Computed values

Compound  Space group  Case  Theory  Remark  Result
rhombohedral TiSi₃O₈  R3m  -1.5% uniaxial strain along [1-100]  GGA-PBEsol  -  mean transverse normal strain 0.512 %
2H-SiC  -  started as wurtzite  PET-MAD-S 1.6+D3(BJ) (machine-learned potential)  -  total-energy difference E − E_R3m 10.55 meV per atom
TaMoCo4  F-43m  -  GGA-PBEsol  -  crystallographic density Dx 11.87 g/cm3; avg. NN distance rNN 2.464 Å; length of lattice vector a 6.596 Å; ⟨d⟩ from the Ta site to its 16 NNs 2.765 Å
pyrochlore Lu₂Ti₂O₇  Fd3̄m  -3% biaxial strain in the (001) plane, other dimensions held  GGA-PBEsol  -  E_strained − E_unstrained 34.44 meV per atom; mean in-plane stress (negative in compression) -17.18 GPa
trigonal CdHgSeTe  P3m1  -  PET-MAD-S 1.6 (machine-learned potential)  -  lowest zone-center optical phonon frequency (negative if imaginary) 23.03 cm⁻¹
cubic Ca₂HgSb  Fm3̄m  +3% biaxial strain in the (111) plane  LAK  -  N(E) within ~0.2 eV of EF 0.745 states/eV per atom; average Fermi velocity 5.645 10⁵ m/s
tetragonal CdHgTe₂  P4̄m2  +2% biaxial strain in the (100) plane  Stillinger-Weber (force field)  -  volume 35 Å^3/atom
rhombohedral GeSiCSn  R3m  -  r²SCAN  doubtful: it includes the strain energy of another functional's geometry  E_f 0.3 eV atom⁻¹
CsCrP2Se7  C2  -0.5% uniaxial strain along [100]  MACE-MPA-0 (machine-learned potential)  -  E_strained − E_unstrained 0.085 meV per atom; σ (uniaxial, tension positive) -0.172 GPa
orthorhombic AlNbO₄  Pbcn  +2.4% biaxial strain in the (001) plane  r2SCAN+D3(BJ)-ATM  without LO-TO splitting  ω_max(Γ) 833 cm⁻¹
hexagonal SrZn₅  P6/mmm  -  WC  -  E_f -0.2 eV atom⁻¹
CoNi2Cu  P3m1  -  LDA  doubtful: it includes the strain energy of another functional's geometry  E_f 0.1 eV atom⁻¹
hexagonal SnGe  P6₃mc  -  r²SCAN  -  VRH shear modulus G 34.50 GPa; VRH Young's modulus 85.68 GPa; total-energy difference E − E_P3m1 -44.53 meV per atom; Poisson's ratio (Voigt–Reuss–Hill average) 0.242; empirically estimated Vickers hardness 5.209 GPa; longitudinal wave velocity of the polycrystalline aggregate 4.284 km/s
rhombohedral InAl₄P₅  R3m  -2% uniaxial strain along [0001]  SevenNet-l3i5 (machine-learned potential)  -  E_strained − E_unstrained 3.745 meV per atom; σ (uniaxial, tension positive) -2.726 GPa
Ga3AlN4  P-43m  +0.5% uniaxial strain along [111]  SevenNet-0+D3(BJ) (machine-learned potential)  -  E_strained − E_unstrained 0.293 meV per atom; σ (uniaxial, tension positive) 1.671 GPa
tetragonal Sr₂ZrHfO₆  P4/mmm  -  r²SCAN  -  volume 14 Å^3/atom